Simulation summary

Within r²SCAN, the (100) face of YNi2Al2 in I4/mmm (thickness t = 4.0 Å) is found to have an average nearest-neighbor distance ⟨d_NN⟩ of 2.420 Å, a film thickness t from the outermost nuclear positions of 2.755 Å and a min. internuclear distance of 2.322 Å.
A (001) slab of Ni5GeAs2 (ca. 11 Å thick, in the ordered crystal's own setting, outermost As sites occupied by Sb) was studied in r²SCAN, where its calculated band gap equals 0.0 eV.